## MoF<sub>6</sub> on a (2×2)-O overlayer at fcc hollows on Ir(111), θ_O = 1/4 ML, molecular adsorbate, areal density 0.98 nm⁻²
r²SCAN+rVV10 results
remark: partly dissociated, with a bond stretched by over 18%; a bond of the surface opens
Bader net charge on the adsorbed molecule or its fragments: -0.42 e
Δφ upon adsorption: 1.32 eV

## amorphous InGaZnO<sub>4</sub> surface bearing 6.9 OH per square nanometre, etch step *Ga + *OH + HF(g) + HF(g) → *Ga-F + HF(g) + H2O(g) (HF turning OH into H2O, with a second HF as the proton's relay, with its F going to Ga), 1.16 nm² supercell
rev-vdW-DF2//r²SCAN+rVV10 results
remark: not checked against measurements; a barrierless path may exist; a higher saddle may lie on the way; one patch of a glass that a learned potential made; the product is barely a minimum; the saddle covers only a later part of the step; the saddle covers only part of the step; the surface is metastable, as it has a lower form
activation energy of the reverse reaction, measured from the adsorbed products: 0.01 eV